Q: What does DFT (PBEsol) give for Pb3SnS4 (space group Cmmm)?
A: The energy measured from that of the C2/m ordering with an unlike-pair fraction of 42% is 0.365 meV per atom.